Calculated properties

| Crystal | Symmetry | Method | Remark | Result |
|---|---|---|---|---|
| CaCo$_{3}$(CO$_{3}$)$_{4}$ | P1 | r2SCAN+U | has imaginary modes | most negative vibrational frequency of the lattice -29 cm^-1; max. phonon frequency 1598 cm^-1; maximum longitudinal phonon frequency at the Gamma point 1590 cm^-1 |
| C4H6Mn2O6 | P21/c | r2SCAN+U+rVV10 and HSE06 | - | ω$_{LO}$,max 3795 cm^-1 |